Within r2SCAN+rVV10, the reaction Ga-O-H* + Sn(NMe2)4 → Ga-O-Sn(NMe2)3* + HNMe2 (next cycle's ligand exchange; following O-H* + GaMe3 → O-GaMe2* + CH4 and then O-GaMe2* + H2O → O-GaMe(OH)* + CH4 and then O-GaMe(OH)* + H2O → O-Ga(OH)2* + CH4; the grafted Ga is bonded to one O and one OH of the surface) on (101) face of α-cristobalite (SiO<sub>2</sub>) bearing 4.9 single silanols (≡Si–OH) per square nanometre (cell area 1.63 nm²) (remark: this method missed its lab check on barriers; a barrierless path may exist; a lower path may exist; the starting surface has a lower form) is found to have an activation barrier (from the adsorbed state) of 0.40 eV, a transition-state energy (relative to the separated reactants) of -1.63 eV, a reverse barrier (from the adsorbed products) of 1.09 eV and an overall barrier (largest rise from any state to a later one, desorption included) of 1.27 eV.